Calculated properties

compound  space group  functional  remark  B/G ratio  longitudinal wave speed c_L [km s⁻¹]  transverse sound velocity [km s⁻¹]  average sound velocity [km s⁻¹]  characteristic Debye temperature Θ [K]  theoretical minimum κ_L [W/m-K]
Co3GaC  Pm-3m  DFT (r2SCAN)  metallic, and in good metals electrons carry most of the heat  2.01  6.65  3.64  4.06  554  1.6